Relaxed structures from a DFT study of interstitial Be at the Sb core of the 90° Shockley partial in GaSb (F-43m)

They can include metastable forms and reference structures, such as a clean host or a free molecule. Learned potentials proposed many of the starting structures, and made any amorphous part.

The defect in the dipole's cell (BeGa288Sb288, charge -2), relaxed in r2SCAN:
577
Lattice="21.2393 -21.3152 0.0118 23.7565 21.3152 -0.032 0 0 17.3492" pbc="T T T"
Sb 22.127 -18.211 0.021
Ga 24.598 -17.316 0.018
Sb 24.488 -14.66 0.013
Sb 16.992 -14.627 0.011
Ga 19.496 -13.747 0.015
Ga 26.951 -13.731 0.006
Sb 11.88 -11.112 0.017
Sb 19.444 -11.085 0.013
Sb 26.904 -11.094 0.003
Ga 21.95 -10.21 0.01
Sb 21.965 -7.552 0.012
Sb 29.387 -7.601 -0.005
Ga 31.881 -6.78 0.008
Ga 24.469 -6.672 0.008
Ga 9.299 -6.629 0.019
Ga 16.972 -6.645 0.005
Sb 31.893 -4.161 0.015
Sb 9.206 -3.964 0.023
Sb 17.089 -3.983 0
Sb 24.561 -4.015 0.008
Sb 39.176 -4.032 -0.001
Ga 34.347 -3.255 0.045
Ga 27.077 -3.172 0.011
Ga 4.15 -3.111 0.022
Ga 19.638 -3.104 0.01
Sb 19.991 -0.456 0.013
Ga 1.262 0.448 0.049
Ga 22.507 0.459 0.012
Sb 30.498 3.007 0.015
Sb 22.85 3.106 0.01
Sb 38.379 3.112 -0.011
Sb 15.514 3.24 0.004
Ga 33.206 3.775 0.046
Ga 25.382 4.001 0.021
Ga 40.874 4.027 -0.018
Ga 17.99 4.069 0.007
Sb 33.125 6.508 0.011
Sb 18.062 6.702 0.003
Sb 25.504 6.66 0.007
Ga 28.033 7.529 0.012
Ga 35.643 7.501 -0.006
Ga 20.546 7.58 -0.001
Sb 13.119 10.2 -0.018
Sb 20.568 10.227 -0.003
Sb 28.066 10.195 0.001
Ga 15.606 11.063 0.003
Ga 23.058 11.115 -0.006
Ga 30.588 11.073 0.007
Sb 15.575 13.697 0.021
Sb 30.555 13.747 -0.006
Sb 23.018 13.769 -0.01
Ga 18.032 14.634 -0.01
Ga 25.513 14.653 -0.01
Sb 25.41 17.309 -0.014
Ga 20.389 18.203 -0.017
Sb 34.268 -0.603 0.098
Sb 3.796 -0.452 0.11
Ga 8.601 0.427 0.084
Ga 29.715 0.45 0.302
Ga 14.929 0.684 0.35
Ga 12.647 0.67 1.351
Sb 13.216 -3.864 2.007
Sb 11.876 3.163 2.03
Sb 30.629 -11.085 2.147
Ga 13.165 -6.554 2.098
Ga 15.841 -3.045 2.148
Sb 37.725 -0.466 2.149
Ga 7.035 4.057 2.127
Ga 14.286 4.157 2.137
Ga 9.421 7.603 2.101
Sb 21.646 17.302 2.15
Sb 18.393 -18.189 2.188
Ga 20.88 -17.299 2.191
Sb 20.755 -14.644 2.184
Sb 28.195 -14.618 2.158
Ga 23.245 -13.764 2.18
Ga 15.713 -13.743 2.185
Sb 15.675 -11.07 2.175
Sb 23.191 -11.11 2.177
Ga 33.128 -10.255 2.165
Ga 10.624 -10.177 2.191
Ga 18.192 -10.185 2.185
Ga 25.677 -10.22 2.178
Sb 25.683 -7.575 2.178
Sb 33.108 -7.63 2.177
Sb 10.63 -7.477 2.18
Sb 18.21 -7.518 2.193
Ga 28.175 -6.714 2.169
Ga 35.579 -6.734 2.195
Ga 20.736 -6.649 2.186
Sb 28.235 -4.075 2.186
Sb 35.53 -4.104 2.23
Sb 5.456 -3.979 2.199
Sb 20.848 -3.988 2.195
Ga 30.711 -3.222 2.173
Ga 23.375 -3.096 2.189
Ga 37.954 -3.126 2.173
Ga 7.96 -3.026 2.236
Sb 16.393 -0.429 2.245
Sb 23.677 -0.443 2.202
Ga 18.88 0.453 2.208
Ga 26.221 0.454 2.208
Ga 42.538 0.474 2.152
Sb 34.58 2.96 2.216
Sb 4.602 3.099 2.177
Sb 19.143 3.109 2.176
Sb 26.643 3.095 2.176
Ga 29.234 3.939 2.206
Ga 21.64 4.008 2.18
Ga 37.06 3.981 2.17
Sb 29.31 6.62 2.168
Sb 36.962 6.65 2.161
Sb 21.76 6.665 2.168
Sb 14.351 6.767 2.168
Ga 31.87 7.455 2.185
Ga 16.844 7.581 2.172
Ga 24.263 7.56 2.172
Sb 16.847 10.213 2.174
Sb 24.303 10.22 2.165
Sb 31.879 10.162 2.165
Ga 19.323 11.11 2.163
Ga 26.812 11.106 2.166
Sb 19.28 13.756 2.158
Sb 26.786 13.77 2.162
Ga 21.756 14.65 2.157
Ga 29.296 14.669 2.166
Ga 24.118 18.195 2.15
Sb 23.798 20.856 2.162
Sb 31.173 -0.623 2.251
Ga 5.097 0.455 2.264
Sb 7.685 -0.36 2.424
Ga 35.196 0.322 2.375
Sb 12.66 -0.38 3.877
Ga 12.069 -2.977 4.23
Ga 10.673 4.115 4.23
Sb 24.487 -14.657 4.35
Ga 26.963 -13.763 4.342
Sb 19.452 -11.09 4.349
Sb 26.909 -11.117 4.342
Ga 14.393 -10.16 4.334
Ga 21.957 -10.21 4.348
Ga 29.39 -10.235 4.325
Sb 21.981 -7.552 4.348
Sb 29.381 -7.605 4.339
Sb 14.401 -7.466 4.307
Ga 31.869 -6.768 4.34
Ga 24.482 -6.656 4.348
Sb 31.88 -4.157 4.346
Sb 39.195 -4.03 4.333
Sb 27.457 -0.468 4.345
Sb 41.393 -0.443 4.338
Ga 1.253 0.454 4.347
Ga 38.891 0.47 4.301
Sb 15.434 3.105 4.279
Sb 22.862 3.107 4.344
Sb 38.379 3.106 4.339
Sb 8.209 3.229 4.33
Ga 17.919 3.993 4.338
Ga 25.398 4.001 4.343
Ga 40.872 4.022 4.332
Sb 18.034 6.648 4.335
Sb 10.659 6.744 4.253
Sb 25.517 6.666 4.333
Ga 20.522 7.546 4.335
Ga 28.049 7.543 4.33
Ga 35.644 7.501 4.332
Ga 13.131 7.614 4.335
Sb 13.12 10.235 4.337
Sb 20.554 10.199 4.328
Sb 28.092 10.219 4.326
Ga 15.61 11.086 4.339
Ga 23.044 11.097 4.332
Ga 30.62 11.115 4.325
Sb 15.58 13.716 4.346
Sb 23.005 13.753 4.327
Sb 30.621 13.81 4.324
Ga 18.042 14.64 4.328
Ga 25.498 14.639 4.327
Sb 25.384 17.295 4.323
Ga 20.407 18.207 4.324
Sb 22.134 -18.206 4.361
Ga 24.607 -17.307 4.359
Sb 16.997 -14.634 4.353
Ga 19.499 -13.75 4.355
Sb 11.883 -11.113 4.355
Ga 16.945 -6.606 4.36
Ga 9.384 -6.511 4.358
Sb 24.594 -4 4.35
Sb 17.026 -3.934 4.37
Sb 9.408 -3.799 4.362
Ga 34.31 -3.169 4.38
Ga 4.113 -3.123 4.355
Ga 19.597 -3.084 4.359
Ga 27.102 -3.111 4.361
Sb 3.764 -0.462 4.36
Sb 19.941 -0.435 4.437
Ga 15.143 0.432 4.396
Ga 22.476 0.461 4.389
Sb 30.509 3.024 4.36
Ga 33.179 3.773 4.376
Sb 33.135 6.506 4.351
Sb 33.879 -0.574 4.464
Ga 30.001 0.395 4.497
Ga 8.796 0.663 4.698
Ga 11.075 0.657 5.703
Sb 37.708 -0.469 6.444
Sb 11.823 3.146 6.376
Ga 9.431 7.583 6.442
Sb 18.388 -18.2 6.538
Ga 20.876 -17.305 6.534
Sb 20.754 -14.647 6.527
Sb 28.193 -14.612 6.525
Ga 15.701 -13.753 6.515
Ga 23.246 -13.762 6.523
Sb 15.67 -11.079 6.498
Sb 23.194 -11.105 6.519
Sb 30.633 -11.097 6.487
Ga 10.622 -10.179 6.52
Ga 18.188 -10.2 6.514
Ga 25.682 -10.207 6.507
Ga 33.117 -10.228 6.512
Sb 25.698 -7.557 6.516
Sb 33.103 -7.605 6.514
Sb 10.627 -7.481 6.524
Sb 18.216 -7.537 6.509
Ga 20.738 -6.659 6.513
Ga 28.191 -6.675 6.507
Ga 35.582 -6.737 6.525
Ga 13.159 -6.557 6.497
Sb 35.535 -4.113 6.521
Sb 5.429 -4.015 6.511
Sb 20.853 -4.001 6.51
Sb 28.281 -4.032 6.525
Sb 13.204 -3.865 6.487
Ga 7.92 -3.056 6.509
Ga 23.377 -3.102 6.514
Ga 30.751 -3.106 6.491
Ga 37.952 -3.127 6.489
Sb 23.716 -0.454 6.516
Ga 26.229 0.457 6.493
Ga 42.574 0.464 6.513
Sb 4.601 3.11 6.518
Sb 19.119 3.098 6.513
Sb 26.637 3.101 6.503
Ga 14.307 4.015 6.465
Ga 21.632 3.993 6.507
Ga 29.212 3.971 6.501
Ga 37.036 3.956 6.518
Ga 7.045 4.067 6.526
Sb 29.297 6.641 6.498
Sb 36.953 6.633 6.5
Sb 14.332 6.663 6.482
Sb 21.755 6.655 6.504
Ga 16.815 7.549 6.498
Ga 24.263 7.544 6.502
Ga 31.849 7.486 6.491
Sb 16.836 10.192 6.502
Sb 24.299 10.205 6.498
Sb 31.87 10.182 6.493
Ga 19.319 11.086 6.495
Ga 26.809 11.086 6.495
Sb 19.284 13.733 6.488
Sb 26.774 13.748 6.491
Ga 21.758 14.646 6.497
Ga 29.281 14.639 6.486
Sb 21.656 17.3 6.493
Ga 24.129 18.2 6.5
Sb 23.86 20.868 6.518
Ga 15.793 -3.003 6.563
Sb 31.371 -0.554 6.565
Sb 7.342 -0.439 6.616
Ga 35.145 0.341 6.601
Ga 4.864 0.447 6.566
Ga 18.648 0.459 6.6
Sb 34.532 2.979 6.581
Sb 16.049 -0.343 6.748
Sb 11.071 -0.412 8.208
Ga 29.897 0.381 8.538
Sb 14.433 -7.523 8.643
Sb 39.188 -4.07 8.643
Ga 11.701 -3.006 8.556
Ga 38.848 0.391 8.64
Ga 10.688 4.092 8.562
Sb 10.65 6.718 8.608
Ga 13.133 7.568 8.645
Sb 13.123 10.194 8.647
Sb 22.138 -18.211 8.703
Ga 24.607 -17.31 8.697
Sb 24.496 -14.654 8.69
Sb 16.975 -14.646 8.689
Ga 19.482 -13.756 8.694
Ga 26.958 -13.719 8.682
Sb 11.875 -11.116 8.692
Sb 19.438 -11.093 8.689
Sb 26.916 -11.079 8.678
Ga 14.396 -10.204 8.67
Ga 21.946 -10.21 8.686
Ga 29.405 -10.208 8.654
Sb 21.966 -7.552 8.689
Sb 29.412 -7.569 8.67
Ga 24.47 -6.66 8.683
Ga 31.902 -6.708 8.683
Ga 9.297 -6.628 8.691
Ga 16.968 -6.648 8.68
Sb 31.92 -4.073 8.667
Sb 9.206 -3.962 8.696
Sb 17.086 -3.986 8.676
Sb 24.575 -4.004 8.689
Ga 4.152 -3.116 8.7
Ga 19.635 -3.106 8.685
Ga 27.079 -3.104 8.676
Sb 19.996 -0.458 8.684
Sb 27.366 -0.459 8.676
Sb 41.366 -0.464 8.667
Ga 1.284 0.449 8.745
Ga 22.514 0.457 8.676
Sb 30.432 3.026 8.664
Sb 38.355 3.041 8.674
Sb 8.273 3.106 8.663
Sb 22.857 3.105 8.678
Sb 15.516 3.239 8.677
Ga 33.053 3.849 8.674
Ga 25.393 3.995 8.673
Ga 40.842 4.007 8.674
Ga 17.992 4.071 8.678
Sb 33.095 6.556 8.665
Sb 18.063 6.705 8.671
Sb 25.508 6.656 8.673
Ga 28.036 7.528 8.672
Ga 35.622 7.496 8.66
Ga 20.55 7.578 8.672
Sb 20.569 10.225 8.669
Sb 28.066 10.194 8.669
Ga 15.605 11.069 8.671
Ga 23.061 11.109 8.667
Ga 30.588 11.07 8.667
Sb 15.571 13.701 8.682
Sb 30.555 13.745 8.662
Sb 23.021 13.762 8.665
Ga 18.039 14.607 8.652
Ga 25.517 14.645 8.666
Sb 25.414 17.302 8.664
Ga 20.392 18.189 8.658
Ga 34.412 -3.273 8.751
Sb 3.811 -0.456 8.796
Ga 8.601 0.426 8.758
Ga 14.931 0.683 9.021
Sb 34.838 -0.685 9.069
Ga 12.648 0.669 10.022
Sb 13.214 -3.863 10.681
Sb 37.467 -0.6 10.656
Sb 11.878 3.161 10.703
Sb 28.195 -14.623 10.832
Sb 15.644 -11.116 10.848
Sb 23.197 -11.103 10.85
Sb 30.625 -11.096 10.818
Ga 33.124 -10.281 10.828
Ga 25.685 -10.203 10.85
Sb 33.107 -7.661 10.828
Sb 25.702 -7.553 10.848
Ga 28.196 -6.67 10.836
Ga 13.162 -6.553 10.771
Sb 28.283 -4.017 10.838
Ga 37.986 -3.188 10.817
Ga 30.781 -3.144 10.844
Ga 15.839 -3.044 10.821
Sb 30.972 -0.479 10.788
Ga 26.193 0.462 10.848
Ga 42.532 0.459 10.833
Sb 19.147 3.111 10.848
Sb 26.625 3.101 10.85
Ga 36.937 3.831 10.825
Ga 29.204 3.961 10.838
Ga 7.038 4.054 10.802
Ga 14.288 4.154 10.809
Sb 36.883 6.548 10.826
Sb 29.295 6.634 10.846
Sb 21.763 6.666 10.844
Sb 14.354 6.763 10.838
Ga 31.846 7.485 10.847
Ga 9.42 7.594 10.773
Ga 16.845 7.578 10.842
Ga 24.269 7.556 10.843
Sb 16.848 10.21 10.841
Sb 24.305 10.216 10.84
Sb 31.869 10.182 10.839
Ga 19.325 11.105 10.839
Ga 26.816 11.097 10.843
Sb 19.28 13.749 10.833
Sb 26.788 13.762 10.839
Ga 21.758 14.64 10.832
Ga 29.299 14.66 10.841
Sb 21.647 17.29 10.824
Ga 24.119 18.188 10.827
Sb 23.795 20.849 10.845
Sb 18.399 -18.202 10.858
Ga 20.883 -17.299 10.865
Sb 20.756 -14.645 10.857
Ga 15.652 -13.807 10.855
Ga 23.247 -13.758 10.853
Ga 10.62 -10.173 10.861
Ga 18.166 -10.214 10.859
Sb 10.627 -7.474 10.854
Sb 18.196 -7.539 10.867
Ga 35.584 -6.81 10.894
Ga 20.722 -6.661 10.859
Sb 35.566 -4.193 10.919
Sb 5.459 -3.986 10.876
Sb 20.837 -3.997 10.87
Ga 23.362 -3.096 10.856
Ga 7.962 -3.028 10.912
Sb 16.395 -0.429 10.918
Sb 23.657 -0.443 10.88
Ga 5.108 0.452 10.944
Ga 18.883 0.455 10.878
Sb 34.279 2.974 10.888
Sb 4.607 3.095 10.853
Ga 21.647 4.008 10.85
Ga 33.466 0.409 11.024
Sb 7.693 -0.363 11.102
Sb 12.662 -0.38 12.55
Ga 12.069 -2.976 12.905
Ga 38.708 0.422 12.871
Ga 10.675 4.11 12.904
Sb 10.659 6.736 12.926
Sb 22.14 -18.21 13.03
Ga 24.611 -17.31 13.031
Sb 16.974 -14.657 13.018
Sb 24.486 -14.66 13.021
Ga 19.483 -13.765 13.022
Ga 26.962 -13.769 13.014
Sb 11.878 -11.114 13.024
Sb 19.443 -11.103 13.02
Sb 26.904 -11.123 13.012
Ga 29.384 -10.251 12.994
Ga 14.387 -10.165 13.004
Ga 21.95 -10.217 13.018
Sb 21.976 -7.558 13.018
Sb 29.369 -7.621 13.003
Sb 14.398 -7.47 12.979
Ga 31.868 -6.844 12.994
Ga 24.478 -6.659 13.015
Ga 16.94 -6.61 13.032
Ga 9.383 -6.511 13.034
Sb 31.871 -4.232 12.982
Sb 24.587 -4.003 13.014
Sb 39.191 -4.041 13.011
Sb 17.02 -3.937 13.044
Sb 9.409 -3.8 13.038
Ga 4.115 -3.128 13.03
Ga 19.589 -3.085 13.031
Ga 27.094 -3.113 13.005
Sb 3.767 -0.466 13.035
Sb 27.382 -0.458 13.023
Sb 41.279 -0.459 12.954
Ga 1.256 0.449 13.021
Ga 29.884 0.455 12.992
Sb 15.435 3.107 12.955
Sb 22.858 3.108 13.023
Sb 30.445 3.066 13.04
Sb 38.337 3.074 12.979
Sb 8.211 3.224 13.005
Ga 17.922 3.993 13.011
Ga 25.392 4.009 13.015
Ga 40.849 3.996 12.98
Sb 18.035 6.648 13.009
Sb 33.097 6.579 13.044
Sb 25.516 6.671 13.014
Ga 20.523 7.547 13.011
Ga 28.051 7.539 13.02
Ga 35.633 7.499 12.999
Ga 13.132 7.602 13.007
Sb 13.12 10.221 13.005
Sb 20.552 10.202 13.008
Sb 28.091 10.215 13.012
Ga 15.617 11.05 13.021
Ga 23.045 11.094 13.009
Ga 30.618 11.114 13.01
Sb 15.593 13.674 13.039
Sb 23.005 13.75 13.004
Sb 30.621 13.808 13.005
Ga 18.041 14.628 13.006
Ga 25.499 14.634 13.003
Sb 25.385 17.29 12.998
Ga 20.4 18.202 12.989
Ga 34.308 -3.32 13.073
Sb 19.928 -0.435 13.114
Ga 15.145 0.434 13.07
Ga 22.46 0.463 13.061
Ga 33.078 3.886 13.07
Sb 33.854 -0.725 13.411
Ga 8.801 0.66 13.375
Ga 11.078 0.656 14.381
Sb 31.293 -0.679 14.959
Sb 37.714 -0.486 15.126
Ga 42.512 0.457 15.138
Sb 11.824 3.145 15.052
Ga 14.307 4.016 15.141
Ga 9.429 7.575 15.114
Sb 18.381 -18.2 15.187
Ga 20.873 -17.309 15.194
Sb 20.75 -14.651 15.194
Sb 28.19 -14.617 15.198
Ga 23.243 -13.767 15.192
Ga 15.711 -13.745 15.185
Sb 15.673 -11.074 15.169
Sb 23.19 -11.11 15.189
Sb 30.629 -11.107 15.158
Ga 33.118 -10.253 15.183
Ga 10.622 -10.182 15.196
Ga 18.192 -10.198 15.186
Ga 25.679 -10.216 15.179
Sb 25.69 -7.566 15.184
Sb 33.1 -7.634 15.185
Sb 10.627 -7.484 15.199
Sb 18.216 -7.535 15.181
Ga 35.584 -6.783 15.21
Ga 20.738 -6.659 15.184
Ga 28.186 -6.699 15.176
Ga 13.159 -6.558 15.17
Sb 35.536 -4.158 15.23
Sb 28.253 -4.051 15.176
Sb 5.43 -4.016 15.188
Sb 20.85 -4.001 15.181
Sb 13.203 -3.866 15.161
Ga 30.764 -3.283 15.159
Ga 37.941 -3.151 15.174
Ga 7.921 -3.057 15.185
Ga 23.374 -3.106 15.18
Ga 15.792 -3.003 15.238
Sb 23.692 -0.454 15.197
Ga 4.866 0.445 15.238
Ga 26.187 0.488 15.156
Sb 34.558 3.027 15.184
Sb 4.6 3.108 15.191
Sb 19.116 3.099 15.189
Sb 26.617 3.116 15.198
Ga 21.629 3.995 15.185
Ga 29.195 3.953 15.208
Ga 37.064 3.991 15.17
Ga 7.044 4.064 15.2
Sb 29.296 6.629 15.201
Sb 14.331 6.665 15.16
Sb 21.753 6.657 15.182
Sb 36.959 6.657 15.166
Ga 16.818 7.539 15.178
Ga 24.26 7.547 15.182
Ga 31.844 7.491 15.213
Sb 16.84 10.179 15.188
Sb 24.298 10.207 15.177
Sb 31.867 10.185 15.189
Ga 19.316 11.093 15.176
Ga 26.808 11.088 15.176
Sb 19.279 13.744 15.175
Sb 26.774 13.75 15.17
Ga 29.281 14.638 15.165
Ga 21.755 14.651 15.171
Sb 21.649 17.308 15.165
Ga 24.125 18.203 15.168
Sb 23.82 20.867 15.166
Sb 7.343 -0.44 15.291
Ga 35.256 0.441 15.271
Ga 18.641 0.46 15.277
Sb 16.044 -0.342 15.425
Sb 11.072 -0.412 16.885
Ga 11.701 -3.007 17.232
Ga 10.687 4.094 17.238
Ga 14.403 -10.199 17.343
Ga 29.393 -10.234 17.327
Sb 14.435 -7.519 17.316
Sb 27.308 -0.509 17.32
Sb 41.359 -0.447 17.329
Be 31.972 -0.192 17.271
Ga 38.854 0.471 17.311
Sb 8.272 3.107 17.339
Sb 10.649 6.721 17.285
Ga 13.131 7.573 17.324
